formula, space group, functional, remark, result
Bi2Mg4O9, P-3c1, r2SCAN meta-GGA, -, mean atomic volume 11.5 Å3/atom
NaCl (100)/AlNbO4 (001) junction, -, r2SCAN+rVV10, -, ideal work of separation (W_sep) 0.314 J/m^2; shortest interfacial contact distance 2.81 Å; interface dipole potential step ΔV -0.177 eV
CaZnF4 (001) on a SrZnF4 (001) substrate, -, r2SCAN+rVV10 with HSE06 band edges, -, valence band offset of CaZnF4 with respect to SrZnF4 0.0302 eV; conduction band offset of CaZnF4 with respect to SrZnF4 0.197 eV
"NiSb (10-10)/rhombohedral Al2O3 (01-12) Schottky contact, fit 2", -, r2SCAN+rVV10 with HSE06 band edges, this method failed a lab check: a barrier's change between two metals on one substrate, electron barrier height 4.54 eV; hole barrier height 3.66 eV